First-principles data

potassium hexafluorohafnate (K<sub>2</sub>HfF<sub>6</sub>) (space group C2/c), for T = 300 K / DFT-r2SCAN / median mean free path of heat-carrying phonons 4.0 nm / median v<sub>g</sub> of heat-carrying phonons 2.0 km/s / median phonon scattering time for heat-carrying modes 2.1 ps
BeGeAsP (space group I2<sub>1</sub>2<sub>1</sub>2<sub>1</sub>), for T = 600 K / DFT-r2SCAN / median mean free path of heat-carrying phonons 160 nm / median v<sub>g</sub> of heat-carrying phonons 3.2 km/s / median phonon scattering time for heat-carrying modes 44 ps
Ba2CaBi2 (space group Cmc21), at 300 K / r2SCAN+rVV10 / median mean free path of heat-carrying phonons 20 nm / median v<sub>g</sub> of heat-carrying phonons 1.2 km/s / median phonon scattering time for heat-carrying modes 15 ps
molybdenum(VI) oxide-II (space group P2<sub>1</sub>/m), for T = 300 K / r2SCAN+rVV10 / median mean free path of heat-carrying phonons 17 nm / median v<sub>g</sub> of heat-carrying phonons 3.3 km/s / median phonon scattering time for heat-carrying modes 5.7 ps
yttrium copper tin selenide YCuSnSe<sub>3</sub> (space group P2<sub>1</sub>/m), for T = 300 K / DFT-r2SCAN / median mean free path of heat-carrying phonons 17 nm / median v<sub>g</sub> of heat-carrying phonons 1.7 km/s / median phonon scattering time for heat-carrying modes 11 ps
calcium lanthanum tantalum nitride Ca<sub>2</sub>LaTaN<sub>4</sub> (space group Pmn2<sub>1</sub>), for T = 300 K / DFT-r2SCAN / median mean free path of heat-carrying phonons 68 nm / median v<sub>g</sub> of heat-carrying phonons 2.7 km/s / median phonon scattering time for heat-carrying modes 26 ps
Sr4Cu2WMoO12 (space group P4/m), at 300 K / DFT-r2SCAN / median mean free path of heat-carrying phonons 8.6 nm / median v<sub>g</sub> of heat-carrying phonons 2.5 km/s / median phonon scattering time for heat-carrying modes 3.4 ps
Y<sub>2</sub>Se<sub>2</sub>S (space group Cmcm), for T = 300 K / DFT-r2SCAN / median mean free path of heat-carrying phonons 8.1 nm / median v<sub>g</sub> of heat-carrying phonons 2.1 km/s / median phonon scattering time for heat-carrying modes 4.1 ps
calcium tantalum tungsten oxide Ca<sub>2</sub>TaWO<sub>6</sub> (space group P2<sub>1</sub>/c), for T = 300 K / r2SCAN+U / median mean free path of heat-carrying phonons 33 nm / median v<sub>g</sub> of heat-carrying phonons 3.1 km/s / median phonon scattering time for heat-carrying modes 10 ps
NiGeSe<sub>3</sub> (space group C2/m), for T = 600 K / r2SCAN+rVV10 / median mean free path of heat-carrying phonons 16 nm / median v<sub>g</sub> of heat-carrying phonons 2.4 km/s / median phonon scattering time for heat-carrying modes 5.7 ps
holmium gallium oxide Ho<sub>3</sub>GaO<sub>6</sub> (space group Cmc2<sub>1</sub>), for T = 600 K / DFT-r2SCAN / median mean free path of heat-carrying phonons 29 nm / median v<sub>g</sub> of heat-carrying phonons 2.7 km/s / median phonon scattering time for heat-carrying modes 9.2 ps
ZnRbBP<sub>2</sub>O<sub>8</sub> (space group P-1), for T = 300 K / DFT-r2SCAN / median mean free path of heat-carrying phonons 10 nm / median v<sub>g</sub> of heat-carrying phonons 2.2 km/s / median phonon scattering time for heat-carrying modes 4.4 ps
silver cadmium oxide Ag<sub>2</sub>CdO<sub>4</sub> (space group I4<sub>1</sub>/a), for T = 600 K / DFT-r2SCAN / median mean free path of heat-carrying phonons 14 nm / median v<sub>g</sub> of heat-carrying phonons 2.4 km/s / median phonon scattering time for heat-carrying modes 5.3 ps
sodium hexatitanate (Na<sub>2</sub>Ti<sub>6</sub>O<sub>13</sub>) (space group C2/m), for T = 300 K / DFT-r2SCAN / median mean free path of heat-carrying phonons 1.4 nm / median v<sub>g</sub> of heat-carrying phonons 2.9 km/s / median phonon scattering time for heat-carrying modes 0.50 ps
BiMgO(AsO4) (space group P-1), at 300 K / DFT-r2SCAN / median mean free path of heat-carrying phonons 52 nm / median v<sub>g</sub> of heat-carrying phonons 2.4 km/s / median phonon scattering time for heat-carrying modes 19 ps
lanthanum iridium oxide La<sub>6</sub>IrO<sub>12</sub> (space group R-3), for T = 600 K / DFT-r2SCAN / median mean free path of heat-carrying phonons 18 nm / median v<sub>g</sub> of heat-carrying phonons 2.6 km/s / median phonon scattering time for heat-carrying modes 7.3 ps
erbium sulfide ErS<sub>2</sub> (space group P2<sub>1</sub>/c), for T = 300 K / DFT-r2SCAN / median mean free path of heat-carrying phonons 20 nm / median v<sub>g</sub> of heat-carrying phonons 2.4 km/s / median phonon scattering time for heat-carrying modes 8.5 ps
ordered In<sub>0.2</sub>Ga<sub>0.8</sub>Sb (space group R3m), for T = 600 K / r2SCAN+rVV10 / median mean free path of heat-carrying phonons 64 nm / median v<sub>g</sub> of heat-carrying phonons 2.1 km/s / median phonon scattering time for heat-carrying modes 32 ps
cubic Cr<sub>3</sub>B<sub>7</sub>O<sub>13</sub>I boracite, for T = 300 K / r2SCAN+U / median mean free path of heat-carrying phonons 48 nm / median v<sub>g</sub> of heat-carrying phonons 3.8 km/s / median phonon scattering time for heat-carrying modes 17 ps
cesium hexachloroplumbate(IV) (Cs<sub>2</sub>PbCl<sub>6</sub>) (space group Fm-3m), for T = 300 K / r2SCAN+rVV10 / median mean free path of heat-carrying phonons 9.1 nm / median v<sub>g</sub> of heat-carrying phonons 1.3 km/s / median phonon scattering time for heat-carrying modes 6.0 ps
ilmenite-type TiSnO3 (space group R-3), at 300 K / r2SCAN+rVV10 / median mean free path of heat-carrying phonons 150 nm / median v<sub>g</sub> of heat-carrying phonons 3.0 km/s / median phonon scattering time for heat-carrying modes 46 ps
CoCrS3 (space group P21/m), at 300 K / DFT-r2SCAN / median mean free path of heat-carrying phonons 50 nm / median v<sub>g</sub> of heat-carrying phonons 3.1 km/s / median phonon scattering time for heat-carrying modes 14 ps
NiSiSe<sub>3</sub> (space group C2/m), for T = 600 K / r2SCAN+rVV10 / median mean free path of heat-carrying phonons 17 nm / median v<sub>g</sub> of heat-carrying phonons 2.4 km/s / median phonon scattering time for heat-carrying modes 6.1 ps
Si<sub>2</sub>Te (space group Cmcm), for T = 300 K / r2SCAN+rVV10 / median mean free path of heat-carrying phonons 35 nm / median v<sub>g</sub> of heat-carrying phonons 2.4 km/s / median phonon scattering time for heat-carrying modes 14 ps